Calculated properties

When Co3CuNi4 (P2/m) is calculated with DFT-PBEsol, the average bond length from Ni to its 12 closest atoms is 2.459 Å and the average bond length from Cu to its 12 closest atoms is 2.471 Å. We ran DFT-r2SCAN on the (110) surface of Zn3TiSc2 (P4/mmm, #123) (13.7 Å slab) and found that its E_vac − E_F is 3.97 eV. When a neutral Ar interstitial in NaSrCuF6 (P312) (27-atom cell) is calculated with TASK, the net magnetic moment of the simulation cell (spin only) is 6 μB and the largest on-site spin moment is 1.161 μB. We ran SOGGA on an Al_{Zn}[0] center in Al7Zn2Y3 (R-3m, #166) (48-atom host supercell, chemical potentials taken from the elemental phases) (remark: doubtful: it includes the strain energy of another functional's geometry) and found that its E_f is 0.39 eV. We ran DFT-r2SCAN on PtRh2Ru7 (P-6m2, #187) and found that its ΔH_f is 0.01 eV/atom. We ran DFT-PBEsol on a v_{I}[0] center in a sheet of cuprous iodide (supercell size: 36 atoms, chemical potential limit: I-rich) and found that its E_f is 2.48 eV. When a v_{Ga}[0] center (site 4 of 5) in a sheet of Ga5InTeSe5 (supercell of 36 atoms) is calculated with DFT (LDA) (remark: doubtful), the E_vac − E_F is 5.44 eV. We ran DFT-r2SCAN on a Si_{Ni}[0] center in Ni2ScSi (P63/mmc, #194) (supercell of 32 atoms) and found that its mean radial displacement of the defect's first coordination shell (positive outward) is 0.032 Å and its displacement d_max of the most displaced host atom is 0.171 Å.